First-principles data

- AgHg2InS4 in Cm: AM05 formation energy -0.33 eV/atom